Calculated properties

DFT-r2SCAN gives NbCoSn (F-43m) (-1.5% biaxial strain in the (001) plane) a computed band gap of 1.17 eV.